Relaxed structures from a DFT study of Ti on B's site at the coherent twin boundary on (111) in BP (F-43m); a rotation twin

They can include metastable forms, forms that only their symmetry keeps from distorting, and reference structures, such as a clean host or a free molecule. Many lattices were held, and may come from another functional. Learned potentials proposed many of the starting structures, and made any amorphous part.

A periodic cell with the fault and a point defect at one site (167 B, 168 P and 1 Ti atoms, charge +1), relaxed in r2SCAN:
336
Lattice="9.6139 -5.5506 0 0 11.1011 0 0 0 36.678" pbc="T T T"
P 4.807 -2.775 1.928
P 8.011 -2.775 1.928
P 0 0 1.929
P 3.204 0.001 1.928
P 6.409 0 1.928
P 1.602 2.775 1.928
P 4.807 2.776 1.928
P 8.012 2.776 1.928
P 0 5.551 1.928
P 3.204 5.551 1.928
P 6.409 5.551 1.928
P 1.602 8.326 1.928
B 6.409 -3.7 2.58
B 1.602 -0.925 2.581
B 4.807 -0.925 2.579
B 8.011 -0.925 2.58
B 0 1.85 2.581
B 3.204 1.851 2.58
B 6.409 1.851 2.579
B 1.602 4.626 2.58
B 4.807 4.626 2.58
B 8.012 4.626 2.581
B 0 7.401 2.58
B 3.205 7.401 2.579
P 6.409 -3.7 4.539
P 1.602 -0.925 4.54
P 4.807 -0.925 4.538
P 8.012 -0.925 4.538
P 0 1.851 4.54
P 3.204 1.851 4.54
P 6.409 1.851 4.538
P 1.602 4.626 4.538
P 4.807 4.626 4.538
P 8.012 4.626 4.54
P 0 7.401 4.54
P 3.205 7.401 4.538
B 8.012 -4.625 5.192
B 3.205 -1.85 5.191
B 6.41 -1.849 5.19
B 1.602 0.926 5.192
B 4.807 0.925 5.19
B 8.011 0.926 5.19
B 0 3.701 5.191
B 3.204 3.702 5.19
B 6.409 3.701 5.191
B 1.603 6.476 5.19
B 4.807 6.475 5.19
B 0 9.252 5.192
P 3.206 -1.851 7.149
P 6.41 -1.849 7.147
P 4.807 0.924 7.147
P 8.01 0.926 7.147
P 0 3.702 7.149
P 3.204 3.701 7.147
P 6.408 3.7 7.149
P 1.604 6.477 7.147
P 4.807 6.474 7.147
P 8.012 -4.625 7.15
P 1.602 0.925 7.151
P 0 9.251 7.151
B 4.811 -2.777 7.799
B 8.011 -2.774 7.802
B 0 0 7.807
B 3.206 0 7.802
B 6.41 0 7.805
B 1.603 2.777 7.803
B 4.803 2.773 7.799
B 8.011 2.775 7.803
B 0 5.556 7.799
B 3.205 5.551 7.805
B 6.409 5.551 7.802
B 1.603 8.325 7.803
P 4.817 -2.781 9.778
P 8.012 -2.771 9.785
P 0.001 0 9.791
P 3.209 -0.002 9.785
P 6.41 0 9.79
P 1.603 2.779 9.785
P 4.798 2.77 9.778
P 8.009 2.773 9.785
P 6.406 5.548 9.785
P 0.001 5.561 9.778
P 3.205 5.55 9.79
P 1.607 8.324 9.785
B 8.009 -4.624 10.445
B 3.219 -1.858 10.427
B 6.411 -1.85 10.449
B 1.606 0.927 10.445
B 4.807 0.924 10.449
B 8.011 0.926 10.45
B 0 3.717 10.427
B 3.204 3.7 10.45
B 6.396 3.692 10.427
B 1.604 6.477 10.45
B 4.808 6.474 10.449
B 0.001 9.247 10.445
P 8.003 -4.62 12.401
P 3.23 -1.865 12.372
P 6.412 -1.85 12.41
P 1.613 0.93 12.401
P 4.808 0.922 12.41
P 8.01 0.926 12.41
P 0.001 3.729 12.372
P 3.204 3.701 12.41
P 6.386 3.686 12.372
P 1.605 6.477 12.41
P 4.808 6.473 12.41
P 0.001 9.239 12.401
B 1.631 -0.942 13.002
B 0.001 1.882 13.001
B 7.985 4.609 13.002
B 6.407 -3.699 13.07
B 4.812 -0.926 13.069
B 8.011 -0.921 13.069
B 6.407 1.846 13.069
B 3.209 1.852 13.07
B 1.605 4.629 13.069
B 4.804 4.624 13.069
B 0.001 7.396 13.07
B 3.208 7.397 13.069
P 1.848 -1.067 14.93
P 0.002 2.136 14.929
P 7.765 4.481 14.929
P 6.403 -3.697 15.034
P 4.844 -0.931 15.04
P 7.998 -0.892 15.04
P 6.388 1.821 15.04
P 3.214 1.854 15.034
P 4.772 4.621 15.04
P 1.617 4.658 15.04
P 0.002 7.391 15.034
P 3.228 7.372 15.04
Ti 9.612 -5.549 15.736
B 4.809 -2.776 15.704
B 7.972 -2.724 15.709
B 3.27 0.008 15.709
B 6.41 -0.001 15.706
B 7.988 2.713 15.709
B 1.645 2.826 15.71
B 4.808 2.775 15.704
B 0.001 5.55 15.704
B 3.206 5.551 15.706
B 6.346 5.559 15.709
B 1.628 8.265 15.709
P 4.811 -2.778 17.671
P 8.011 -2.764 17.68
P 3.217 -0.006 17.68
P 6.41 -0.001 17.674
P 1.605 2.786 17.68
P 4.805 2.773 17.671
P 8.003 2.767 17.68
P 3.206 5.55 17.674
P 6.4 5.545 17.68
P 0.001 5.553 17.671
P 1.613 8.318 17.68
P 0.002 -0.001 18.01
B 3.211 -1.854 18.332
B 6.407 -1.848 18.334
B 4.812 0.926 18.334
B 8.012 0.92 18.334
B 0.001 3.705 18.333
B 3.209 3.702 18.334
B 6.406 3.697 18.333
B 1.604 6.471 18.334
B 4.804 6.476 18.334
B 7.966 -4.599 18.387
B 1.651 0.951 18.387
B 0.001 9.195 18.387
P 7.986 -4.611 20.34
P 3.208 -1.852 20.298
P 6.408 -1.849 20.301
P 1.63 0.939 20.34
P 4.811 0.926 20.301
P 8.012 0.921 20.302
P 0.001 3.702 20.299
P 3.209 3.702 20.302
P 6.408 3.698 20.299
P 1.604 6.471 20.301
P 4.805 6.476 20.301
P 0.001 9.22 20.34
B 6.392 -3.691 20.976
B 1.608 -0.929 20.958
B 4.808 -0.924 20.952
B 8.011 -0.928 20.952
B 6.412 1.849 20.952
B 0.001 1.855 20.958
B 3.224 1.86 20.976
B 1.605 4.623 20.952
B 4.809 4.627 20.952
B 8.008 4.622 20.958
B 0.001 7.379 20.976
B 3.204 7.399 20.952
P 6.402 -3.696 22.929
P 1.605 -0.927 22.92
P 4.808 -0.925 22.916
P 8.012 -0.926 22.916
P 6.411 1.85 22.916
P 0.001 1.852 22.92
P 3.214 1.854 22.929
P 1.604 4.624 22.916
P 4.809 4.625 22.916
P 8.011 4.624 22.92
P 0.001 7.391 22.929
P 3.205 7.4 22.916
B 4.803 -2.773 23.574
B 8.011 -2.775 23.57
B 0.001 -0.001 23.567
B 3.208 0 23.57
B 6.41 -0.001 23.566
B 1.605 2.776 23.57
B 4.813 2.778 23.574
B 8.013 2.772 23.57
B 0.001 5.544 23.574
B 3.206 5.55 23.566
B 6.408 5.551 23.57
B 1.603 8.323 23.57
P 4.805 -2.774 25.531
P 8.012 -2.775 25.529
P 0.001 0 25.527
P 3.206 -0.001 25.529
P 6.41 0 25.527
P 1.603 2.775 25.529
P 4.811 2.776 25.531
P 8.012 2.774 25.529
P 0.001 5.547 25.531
P 3.206 5.55 25.527
P 6.41 5.55 25.529
P 1.603 8.325 25.529
B 8.012 -4.626 26.179
B 3.204 -1.85 26.182
B 6.409 -1.85 26.18
B 1.603 0.925 26.179
B 4.808 0.925 26.18
B 8.012 0.924 26.18
B 0.001 3.699 26.182
B 3.206 3.7 26.18
B 6.411 3.7 26.182
B 1.603 6.474 26.18
B 4.807 6.476 26.18
B 0.001 9.25 26.179
P 8.012 -4.626 28.163
P 3.205 -1.85 28.164
P 6.41 -1.85 28.163
P 1.603 0.925 28.163
P 4.808 0.925 28.163
P 8.012 0.925 28.163
P 0 3.7 28.164
P 3.205 3.7 28.163
P 6.41 3.7 28.164
P 1.603 6.475 28.163
P 4.807 6.475 28.163
P 0 9.251 28.163
B 4.807 -2.776 28.819
B 8.012 -2.776 28.819
B 0.001 0 28.819
B 3.205 0 28.819
B 6.41 0 28.819
B 1.603 2.775 28.819
B 4.807 2.775 28.819
B 8.012 2.775 28.819
B 0 5.55 28.819
B 3.205 5.55 28.819
B 6.41 5.551 28.819
B 1.603 8.325 28.819
P 4.807 -2.775 30.776
P 8.012 -2.775 30.776
P 0 0 30.776
P 3.205 0 30.776
P 6.409 0 30.776
P 1.603 2.775 30.776
P 4.807 2.775 30.776
P 8.012 2.775 30.776
P 0 5.55 30.776
P 3.205 5.55 30.776
P 6.409 5.551 30.776
P 1.602 8.326 30.776
B 6.41 -3.7 31.426
B 1.603 -0.925 31.426
B 4.807 -0.925 31.426
B 8.012 -0.925 31.426
B 0 1.85 31.426
B 3.205 1.85 31.426
B 6.409 1.85 31.426
B 1.602 4.625 31.426
B 4.807 4.626 31.426
B 8.012 4.625 31.426
B 0 7.401 31.426
B 3.205 7.401 31.426
P 6.409 -3.7 33.386
P 1.602 -0.925 33.386
P 4.807 -0.925 33.386
P 8.011 -0.925 33.385
P 0 1.85 33.386
P 3.205 1.85 33.386
P 6.409 1.85 33.386
P 1.602 4.625 33.385
P 4.807 4.626 33.386
P 8.012 4.625 33.386
P 0 7.401 33.386
P 3.204 7.401 33.386
B 8.012 -4.625 34.037
B 3.205 -1.85 34.037
B 6.409 -1.85 34.036
B 1.603 0.925 34.037
B 4.807 0.925 34.037
B 8.011 0.925 34.037
B 0 3.7 34.037
B 3.205 3.701 34.036
B 6.409 3.701 34.037
B 1.602 6.476 34.037
B 4.807 6.476 34.037
B 0 9.251 34.036
P 8.012 -4.625 35.996
P 3.204 -1.85 35.996
P 6.409 -1.85 35.996
P 1.602 0.925 35.996
P 4.807 0.926 35.996
P 8.011 0.925 35.996
P 0 3.7 35.996
P 3.204 3.701 35.996
P 6.409 3.701 35.996
P 1.602 6.476 35.996
P 4.807 6.476 35.996
P 0 9.251 35.996
B 4.807 -2.775 36.647
B 8.011 -2.775 36.647
B 0 0 36.647
B 3.205 0 36.647
B 6.409 0 36.647
B 1.602 2.776 36.647
B 4.807 2.776 36.647
B 8.012 2.775 36.647
B 0 5.551 36.647
B 3.205 5.551 36.647
B 6.409 5.551 36.647
B 1.602 8.326 36.647

A periodic cell with the fault and a point defect at one site (167 B, 168 P and 1 Ti atoms, charge +1), relaxed in r2SCAN:
336
Lattice="9.6139 -5.5506 0 0 11.1011 0 0 0 36.678" pbc="T T T"
P 4.8 -2.769 1.906
P 8.01 -2.772 1.912
P 0.002 0.001 1.92
P 3.21 0.003 1.912
P 6.411 0.001 1.919
P 1.607 2.779 1.912
P 4.818 2.782 1.906
P 8.013 2.773 1.912
P 0.002 5.541 1.906
P 3.206 5.552 1.919
P 6.408 5.554 1.912
P 1.604 8.324 1.912
B 6.397 -3.691 2.548
B 3.22 1.86 2.548
B 0.002 7.386 2.548
B 1.607 -0.925 2.568
B 4.808 -0.923 2.572
B 8.013 -0.925 2.572
B 0.002 1.855 2.568
B 6.413 1.852 2.572
B 1.605 4.625 2.572
B 4.81 4.628 2.572
B 8.01 4.625 2.568
B 3.205 7.403 2.572
P 6.386 -3.685 4.496
P 1.614 -0.93 4.527
P 4.808 -0.921 4.536
P 8.012 -0.926 4.536
P 0.002 1.863 4.527
P 3.232 1.866 4.496
P 6.414 1.851 4.536
P 1.606 4.625 4.536
P 4.81 4.629 4.536
P 8.003 4.621 4.527
P 0.002 7.373 4.496
P 3.204 7.401 4.536
B 7.985 -4.607 5.127
B 1.633 0.943 5.127
B 0.002 9.219 5.127
B 3.21 -1.851 5.198
B 6.408 -1.845 5.194
B 4.814 0.928 5.194
B 8.012 0.922 5.194
B 0.002 3.706 5.198
B 3.21 3.705 5.194
B 6.408 3.7 5.198
B 1.606 6.472 5.194
B 4.804 6.478 5.194
P 7.77 -4.484 7.053
P 1.847 1.067 7.053
P 0.002 8.972 7.053
P 3.214 -1.853 7.163
P 6.388 -1.82 7.163
P 4.845 0.932 7.163
P 8 0.892 7.163
P 0.002 3.71 7.163
P 3.23 3.73 7.163
P 6.404 3.697 7.163
P 1.617 6.442 7.163
P 4.772 6.483 7.163
B 4.808 -2.773 7.83
B 7.985 -2.716 7.835
B 3.27 -0.003 7.835
B 6.411 0.001 7.832
B 7.977 2.724 7.835
B 1.632 2.835 7.835
B 4.809 2.777 7.83
B 6.347 5.547 7.835
B 0.002 5.551 7.83
B 3.206 5.552 7.832
B 1.64 8.274 7.835
Ti 0.002 0.002 7.885
P 4.808 -2.774 9.82
P 8.005 -2.766 9.828
P 3.217 0.005 9.828
P 6.411 0.001 9.822
P 1.613 2.785 9.828
P 4.809 2.777 9.82
P 8.011 2.765 9.828
P 0.002 5.552 9.82
P 3.206 5.552 9.822
P 6.4 5.556 9.828
P 1.606 8.316 9.828
P 0.001 0.002 10.152
B 7.962 -4.595 10.543
B 3.208 -1.849 10.481
B 6.405 -1.846 10.488
B 4.814 0.93 10.488
B 8.013 0.92 10.488
B 1.654 0.956 10.543
B 0.002 3.703 10.481
B 3.212 3.705 10.488
B 6.41 3.701 10.481
B 1.604 6.471 10.488
B 4.803 6.48 10.488
B 0.001 9.194 10.543
P 3.207 -1.849 12.447
P 0.002 3.702 12.447
P 6.41 3.702 12.447
P 7.986 -4.608 12.493
P 6.407 -1.846 12.452
P 1.631 0.942 12.493
P 4.813 0.929 12.452
P 8.013 0.922 12.452
P 3.21 3.704 12.452
P 1.604 6.473 12.452
P 4.805 6.48 12.452
P 0.002 9.221 12.492
B 6.392 -3.688 13.127
B 1.608 -0.926 13.109
B 4.807 -0.921 13.102
B 8.012 -0.926 13.102
B 0.001 1.857 13.109
B 3.225 1.863 13.127
B 6.414 1.852 13.102
B 1.605 4.625 13.102
B 4.81 4.629 13.102
B 8.009 4.624 13.109
B 0.002 7.38 13.127
B 3.203 7.402 13.102
P 6.402 -3.694 15.08
P 1.606 -0.925 15.071
P 4.807 -0.923 15.066
P 8.013 -0.925 15.066
P 0.002 1.854 15.071
P 3.215 1.857 15.08
P 6.412 1.852 15.066
P 1.604 4.626 15.066
P 4.81 4.628 15.066
P 8.011 4.626 15.071
P 0.002 7.392 15.08
P 3.205 7.403 15.066
B 4.802 -2.77 15.725
B 8.011 -2.773 15.721
B 0.002 0.002 15.717
B 3.208 0.003 15.721
B 6.411 0.002 15.715
B 1.606 2.778 15.721
B 4.814 2.78 15.724
B 8.013 2.775 15.721
B 0.002 5.545 15.724
B 3.206 5.552 15.715
B 6.409 5.553 15.721
B 1.604 8.325 15.721
P 4.805 -2.772 17.683
P 8.013 -2.773 17.681
P 0.002 0.002 17.679
P 3.207 0.002 17.681
P 6.411 0.002 17.678
P 1.604 2.778 17.681
P 4.812 2.779 17.683
P 8.013 2.776 17.681
P 0.002 5.549 17.683
P 3.206 5.552 17.678
P 6.41 5.552 17.681
P 1.604 8.327 17.681
B 8.013 -4.624 18.33
B 3.205 -1.848 18.333
B 6.41 -1.848 18.33
B 1.604 0.927 18.33
B 4.809 0.927 18.33
B 8.013 0.926 18.33
B 0.002 3.7 18.333
B 3.207 3.703 18.33
B 6.412 3.703 18.333
B 1.604 6.476 18.33
B 4.808 6.478 18.33
B 0.002 9.252 18.33
P 8.013 -4.624 20.29
P 3.205 -1.848 20.292
P 6.41 -1.848 20.29
P 1.604 0.927 20.29
P 4.809 0.927 20.29
P 8.013 0.926 20.291
P 0.002 3.701 20.292
P 3.206 3.702 20.29
P 6.412 3.702 20.292
P 1.604 6.477 20.29
P 4.808 6.477 20.291
P 0.002 9.253 20.29
B 6.411 -3.699 20.94
B 1.603 -0.923 20.942
B 4.808 -0.923 20.941
B 8.013 -0.924 20.941
B 0.001 1.851 20.942
B 3.206 1.852 20.94
B 6.411 1.852 20.941
B 1.604 4.627 20.941
B 4.809 4.627 20.941
B 8.014 4.627 20.942
B 0.002 7.402 20.94
B 3.206 7.402 20.941
P 6.411 -3.699 22.9
P 1.604 -0.923 22.901
P 4.808 -0.924 22.901
P 8.013 -0.924 22.901
P 0.002 1.851 22.901
P 3.206 1.852 22.9
P 6.411 1.852 22.901
P 1.604 4.627 22.901
P 4.808 4.627 22.901
P 8.013 4.627 22.901
P 0.002 7.402 22.9
P 3.206 7.402 22.901
B 4.808 -2.774 23.551
B 8.013 -2.774 23.551
B 0.001 0.001 23.552
B 3.206 0.001 23.551
B 6.411 0.001 23.552
B 1.604 2.777 23.551
B 4.808 2.777 23.551
B 8.013 2.777 23.551
B 0.001 5.552 23.551
B 3.206 5.552 23.552
B 6.411 5.552 23.551
B 1.604 8.327 23.551
P 4.808 -2.774 25.51
P 8.013 -2.774 25.51
P 0.002 0.001 25.51
P 3.206 0.001 25.51
P 6.411 0.001 25.51
P 1.604 2.777 25.51
P 4.808 2.777 25.51
P 8.013 2.777 25.51
P 0.001 5.552 25.51
P 3.206 5.552 25.51
P 6.411 5.552 25.51
P 1.604 8.327 25.51
B 8.013 -4.624 26.162
B 3.206 -1.849 26.162
B 6.411 -1.849 26.162
B 1.604 0.927 26.162
B 4.808 0.926 26.162
B 8.013 0.926 26.162
B 0.001 3.702 26.162
B 3.206 3.702 26.162
B 6.411 3.702 26.162
B 1.604 6.477 26.162
B 4.808 6.477 26.162
B 0.001 9.252 26.162
P 8.013 -4.624 28.145
P 3.206 -1.849 28.145
P 6.411 -1.849 28.145
P 1.604 0.926 28.145
P 4.808 0.926 28.145
P 8.013 0.926 28.145
P 0.001 3.702 28.145
P 3.206 3.702 28.145
P 6.411 3.702 28.145
P 1.604 6.477 28.145
P 4.808 6.477 28.145
P 0.001 9.252 28.145
B 4.808 -2.774 28.801
B 8.013 -2.774 28.801
B 0.001 0.001 28.801
B 3.206 0.001 28.801
B 6.411 0.001 28.801
B 1.604 2.777 28.801
B 4.808 2.777 28.801
B 8.013 2.777 28.801
B 0.001 5.552 28.801
B 3.206 5.552 28.801
B 6.411 5.552 28.801
B 1.604 8.327 28.801
P 4.808 -2.774 30.758
P 8.013 -2.774 30.758
P 0.001 0.001 30.757
P 3.206 0.001 30.758
P 6.411 0.001 30.757
P 1.604 2.776 30.758
P 4.808 2.777 30.758
P 8.013 2.777 30.758
P 0.002 5.552 30.758
P 3.206 5.552 30.757
P 6.411 5.552 30.758
P 1.604 8.327 30.758
B 6.411 -3.699 31.41
B 1.603 -0.923 31.409
B 4.809 -0.924 31.409
B 8.013 -0.924 31.409
B 0.002 1.851 31.409
B 3.206 1.852 31.41
B 6.411 1.851 31.409
B 1.604 4.627 31.409
B 4.809 4.627 31.409
B 8.014 4.627 31.409
B 0.002 7.402 31.41
B 3.206 7.402 31.409
P 6.411 -3.699 33.369
P 1.603 -0.923 33.367
P 4.808 -0.923 33.368
P 8.013 -0.924 33.368
P 0.002 1.851 33.368
P 3.206 1.852 33.369
P 6.411 1.852 33.368
P 1.604 4.627 33.368
P 4.809 4.627 33.368
P 8.014 4.627 33.368
P 0.002 7.402 33.369
P 3.206 7.402 33.368
B 8.014 -4.624 34.022
B 3.205 -1.848 34.018
B 6.411 -1.848 34.021
B 1.604 0.926 34.021
B 4.809 0.926 34.021
B 8.013 0.926 34.021
B 0.002 3.7 34.018
B 3.207 3.702 34.021
B 6.412 3.702 34.018
B 1.604 6.477 34.021
B 4.808 6.477 34.021
B 0.002 9.253 34.022
P 8.013 -4.624 35.981
P 3.204 -1.848 35.975
P 6.41 -1.848 35.98
P 1.604 0.926 35.981
P 4.81 0.927 35.98
P 8.013 0.925 35.98
P 0.002 3.7 35.975
P 3.208 3.703 35.98
P 6.413 3.703 35.975
P 1.604 6.476 35.98
P 4.807 6.478 35.98
P 0.002 9.252 35.981
B 4.804 -2.771 36.628
B 8.013 -2.773 36.632
B 0.002 0.001 36.636
B 3.207 0.001 36.631
B 6.411 0.001 36.636
B 1.604 2.777 36.631
B 4.814 2.78 36.628
B 8.013 2.776 36.632
B 0.002 5.547 36.628
B 3.206 5.552 36.636
B 6.41 5.552 36.632
B 1.605 8.327 36.632

A periodic cell with the fault and a point defect at one site (167 B, 168 P and 1 Ti atoms, charge +1), relaxed in r2SCAN:
336
Lattice="9.6139 -5.5506 0 0 11.1011 0 0 0 36.678" pbc="T T T"
P 7.992 -2.783 1.913
P 3.188 -0.008 1.918
P 6.393 -0.01 1.921
P 9.599 -0.026 1.902
P 1.588 2.764 1.918
P 4.786 2.762 1.928
P 7.993 2.76 1.914
P 3.189 5.54 1.921
P 6.388 5.541 1.915
P 9.6 5.541 1.919
P 1.586 8.311 1.913
P 4.778 8.325 1.902
B 9.598 1.816 2.539
B 6.373 7.403 2.539
B 9.598 -3.707 2.568
B 4.788 -0.931 2.574
B 7.996 -0.936 2.573
B 3.18 1.835 2.587
B 6.39 1.839 2.578
B 1.588 4.611 2.574
B 4.789 4.613 2.578
B 7.994 4.614 2.566
B 3.188 7.391 2.573
B 1.59 10.164 2.568
P 9.599 -3.701 4.528
P 4.787 -0.927 4.538
P 7.995 -0.936 4.538
P 6.387 1.838 4.541
P 9.599 1.799 4.481
P 1.591 4.609 4.538
P 4.786 4.612 4.54
P 7.992 4.614 4.525
P 3.187 7.391 4.538
P 6.357 7.414 4.481
P 1.594 10.163 4.528
P 3.168 1.829 4.557
B 9.61 3.641 5.09
B 7.958 6.501 5.09
B 9.6 -1.855 5.201
B 6.387 -1.848 5.191
B 1.554 0.897 5.228
B 4.78 0.92 5.206
B 7.994 0.914 5.189
B 3.187 3.68 5.206
B 6.396 3.692 5.186
B 1.594 6.455 5.191
B 4.789 6.465 5.189
B 3.193 9.241 5.201
P 7.799 -4.381 6.991
P 0.105 8.944 6.991
P 6.407 3.699 7.142
P 6.371 -1.796 7.162
P 9.612 -1.843 7.168
P 1.476 0.852 7.219
P 4.77 0.932 7.17
P 7.995 0.906 7.158
P 3.192 3.664 7.17
P 1.631 6.415 7.162
P 4.783 6.47 7.157
P 3.21 9.245 7.168
B 4.808 -2.774 7.829
B 7.969 -2.665 7.831
B 3.158 -0.004 7.844
B 6.373 0.028 7.828
B 1.576 2.736 7.844
B 4.801 2.772 7.832
B 8.015 2.751 7.809
B 3.211 5.504 7.828
B 0.002 5.551 7.829
B 6.391 5.566 7.809
B 1.677 8.234 7.832
Ti 8.951 5.168 8.108
P 4.826 -2.757 9.818
P 8.024 -2.751 9.821
P 3.238 0.01 9.834
P 6.429 0.018 9.818
P 1.628 2.799 9.833
P 4.821 2.783 9.819
P 8.036 2.789 9.818
P 0.025 5.557 9.818
P 3.23 5.558 9.818
P 6.433 5.564 9.818
P 1.629 8.324 9.821
P 0.136 0.078 10.159
B 8.029 -4.592 10.524
B 3.225 -1.84 10.487
B 6.426 -1.833 10.487
B 4.836 0.937 10.49
B 8.043 0.931 10.48
B 0.019 3.713 10.486
B 3.23 3.719 10.49
B 6.425 3.709 10.472
B 1.626 6.481 10.487
B 4.828 6.5 10.48
B 0.038 9.249 10.525
B 1.73 0.998 10.589
P 3.226 -1.841 12.449
P 6.427 -1.834 12.449
P 8.035 0.937 12.447
P 0.018 3.714 12.449
P 6.43 3.712 12.443
P 1.625 6.483 12.45
P 4.829 6.489 12.446
P 8.017 -4.603 12.482
P 4.832 0.939 12.454
P 1.666 0.962 12.52
P 3.229 3.715 12.454
P 0.022 9.244 12.482
B 6.419 -3.679 13.116
B 1.63 -0.913 13.114
B 4.826 -0.912 13.102
B 8.03 -0.913 13.1
B 0.024 1.869 13.114
B 3.254 1.879 13.143
B 6.434 1.863 13.099
B 1.623 4.636 13.102
B 4.83 4.64 13.099
B 8.028 4.636 13.105
B 0.023 7.399 13.117
B 3.225 7.411 13.1
P 6.423 -3.685 15.074
P 1.624 -0.916 15.074
P 4.825 -0.914 15.066
P 8.029 -0.913 15.064
P 0.018 1.865 15.074
P 3.237 1.87 15.09
P 6.43 1.863 15.065
P 1.621 4.636 15.066
P 4.828 4.638 15.065
P 8.029 4.636 15.069
P 0.02 7.406 15.075
P 3.224 7.41 15.064
B 4.822 -2.763 15.721
B 8.028 -2.762 15.72
B 0.018 0.011 15.717
B 3.226 0.012 15.722
B 6.427 0.012 15.715
B 1.623 2.788 15.722
B 4.835 2.792 15.729
B 8.031 2.785 15.718
B 0.018 5.557 15.721
B 3.223 5.561 15.715
B 6.427 5.563 15.718
B 1.622 8.334 15.72
P 4.821 -2.765 17.681
P 8.026 -2.765 17.681
P 0.015 0.009 17.679
P 3.221 0.009 17.682
P 6.425 0.01 17.678
P 1.618 2.785 17.682
P 4.828 2.787 17.686
P 8.027 2.784 17.68
P 0.015 5.558 17.681
P 3.22 5.559 17.678
P 6.425 5.56 17.68
P 1.619 8.334 17.68
B 8.026 -4.616 18.329
B 3.219 -1.842 18.332
B 6.423 -1.841 18.33
B 1.617 0.934 18.33
B 4.823 0.935 18.331
B 8.026 0.933 18.329
B 0.014 3.709 18.332
B 3.221 3.71 18.331
B 6.427 3.711 18.334
B 1.617 6.483 18.33
B 4.821 6.485 18.329
B 0.015 9.259 18.329
P 8.024 -4.618 20.291
P 3.216 -1.844 20.292
P 6.421 -1.843 20.29
P 1.614 0.932 20.291
P 4.819 0.932 20.291
P 8.023 0.932 20.29
P 0.011 3.707 20.292
P 3.217 3.708 20.291
P 6.423 3.708 20.293
P 1.614 6.482 20.29
P 4.819 6.482 20.29
P 0.012 9.258 20.29
B 6.42 -3.694 20.94
B 1.613 -0.919 20.941
B 4.818 -0.919 20.941
B 8.022 -0.919 20.941
B 0.011 1.856 20.942
B 3.216 1.857 20.941
B 6.421 1.857 20.942
B 1.613 4.632 20.941
B 4.818 4.632 20.942
B 8.024 4.632 20.942
B 0.011 7.407 20.94
B 3.216 7.407 20.941
P 6.417 -3.696 22.901
P 1.61 -0.921 22.901
P 4.815 -0.921 22.901
P 8.019 -0.921 22.901
P 0.008 1.854 22.902
P 3.213 1.854 22.901
P 6.417 1.854 22.902
P 1.61 4.63 22.901
P 4.815 4.63 22.901
P 8.02 4.63 22.902
P 0.008 7.405 22.901
P 3.213 7.405 22.901
B 4.814 -2.772 23.552
B 8.019 -2.772 23.552
B 0.007 0.004 23.553
B 3.212 0.004 23.552
B 6.417 0.004 23.552
B 1.61 2.779 23.552
B 4.814 2.779 23.552
B 8.019 2.779 23.552
B 0.007 5.554 23.552
B 3.212 5.554 23.552
B 6.417 5.554 23.552
B 1.61 8.329 23.552
P 4.811 -2.774 25.51
P 8.016 -2.774 25.51
P 0.004 0.001 25.511
P 3.209 0.001 25.511
P 6.413 0.001 25.511
P 1.607 2.777 25.511
P 4.811 2.777 25.51
P 8.016 2.777 25.51
P 0.004 5.552 25.511
P 3.209 5.552 25.511
P 6.413 5.552 25.511
P 1.606 8.327 25.51
B 8.015 -4.624 26.163
B 3.208 -1.849 26.163
B 6.413 -1.849 26.163
B 1.606 0.926 26.163
B 4.81 0.926 26.163
B 8.015 0.926 26.163
B 0.003 3.701 26.163
B 3.208 3.701 26.163
B 6.413 3.701 26.163
B 1.606 6.477 26.163
B 4.81 6.477 26.163
B 0.003 9.252 26.163
P 6.408 -1.852 28.146
P 1.601 0.923 28.146
P 4.806 0.924 28.146
P 8.011 0.924 28.146
P -0.001 3.699 28.146
P 3.204 3.699 28.146
P 6.408 3.699 28.146
P 1.602 6.474 28.146
P 4.806 6.474 28.146
P 8.011 6.474 28.146
P -0.001 9.249 28.146
P 3.204 9.249 28.146
B 8.01 -2.777 28.803
B 3.203 -0.002 28.803
B 6.408 -0.002 28.802
B 9.613 -0.002 28.803
B 1.601 2.773 28.803
B 4.805 2.773 28.803
B 8.01 2.773 28.803
B 3.203 5.549 28.802
B 6.408 5.549 28.803
B 9.612 5.548 28.802
B 1.601 8.324 28.803
B 4.806 8.324 28.803
P 8.007 -2.78 30.759
P 3.2 -0.004 30.759
P 6.404 -0.004 30.759
P 9.609 -0.004 30.759
P 1.598 2.771 30.759
P 4.802 2.771 30.759
P 8.007 2.771 30.76
P 3.2 5.546 30.759
P 6.404 5.546 30.76
P 9.608 5.546 30.758
P 1.597 8.322 30.759
P 4.802 8.322 30.759
B 9.608 -3.706 31.41
B 4.802 -0.929 31.411
B 8.006 -0.93 31.411
B 3.199 1.846 31.412
B 6.404 1.846 31.411
B 9.609 1.846 31.412
B 1.597 4.621 31.411
B 4.801 4.621 31.411
B 8.006 4.621 31.412
B 3.199 7.396 31.411
B 6.404 7.396 31.412
B 1.596 10.172 31.41
P 9.605 -3.708 33.369
P 4.798 -0.931 33.37
P 8.003 -0.932 33.369
P 3.196 1.844 33.371
P 6.4 1.843 33.37
P 9.605 1.843 33.371
P 1.594 4.618 33.37
P 4.798 4.619 33.37
P 8.002 4.618 33.372
P 3.196 7.394 33.369
P 6.4 7.394 33.371
P 1.592 10.17 33.369
B 6.4 -1.856 34.022
B 9.605 -1.859 34.019
B 1.593 0.918 34.023
B 4.798 0.918 34.024
B 8.002 0.918 34.023
B 3.196 3.693 34.024
B 6.399 3.692 34.024
B 9.604 3.694 34.024
B 1.594 6.468 34.022
B 4.797 6.469 34.023
B 8.002 6.468 34.024
B 3.194 9.245 34.019
P 6.395 -1.858 35.981
P 9.602 -1.863 35.976
P 1.59 0.917 35.983
P 4.794 0.917 35.984
P 7.999 0.914 35.982
P 3.192 3.691 35.984
P 6.394 3.69 35.984
P 9.6 3.691 35.984
P 1.59 6.465 35.981
P 4.793 6.468 35.982
P 7.998 6.466 35.984
P 3.189 9.245 35.976
B 7.998 -2.783 36.632
B 3.191 -0.008 36.635
B 6.396 -0.009 36.638
B 9.601 -0.017 36.626
B 1.59 2.766 36.635
B 4.791 2.765 36.642
B 7.996 2.765 36.634
B 3.192 5.541 36.638
B 6.394 5.54 36.634
B 9.601 5.542 36.637
B 1.59 8.316 36.632
B 4.787 8.321 36.626
